First-principles data

With WC, we obtain for D023-ZrGa3 (100) in I4/mmm (4.0 Å film) a work function of 3.77 eV.
Calculations on P substituting for O in a sheet of WO2 (7.14% P) with GGA-PBEsol (remark: doubtful) yield a work function of 6.86 eV.
Calculations on Co3Pt2Ni3 in Pmmm with MACE-MPA-0 (machine-learned potential) yield a shear modulus (VRH average) of 110.7 GPa, a Young's modulus (Voigt–Reuss–Hill average) of 283.2 GPa and a polycrystalline Poisson's ratio ν (Hill average) of 0.280.
With r²SCAN+D3(BJ), we obtain for a nanosheet of ordered Sn0.5Ge0.5S2 in P2/m (1 layer) (remark: doubtful: it includes the strain energy of another functional's geometry) an energy of cleavage of 0.28 J/m².